Calculations on a trigonal TaWN(10-10) slab (P31m) (13.5 Å film) with optB88-vdW (remark: doubtful: it includes the strain energy of another functional's geometry) yield a surface energy of 2.7 J/m2. With HSE06, we obtain for N replacing O (N_O) (site 12 of 13) in monoclinic Ta3V3O13 (Cm) (1 in 26) a substitution energy of 3.3 eV.